{"formula": "bare W(110)", "case": "(cyclopentadienyl)tris(dimethylamido)hafnium adsorbed on a full inhibitor layer of hexafluoroacetylacetone (enol) (bound by Hhfac → C5HO2F6* + ½ H2; 2.0 per nm²), less one molecule per cell,, 1.48 nm² cell", "xc": "r²SCAN+rVV10", "remark": "not checked against measurements", "molecular ΔE_ads (negative for binding) [eV]": -2.76}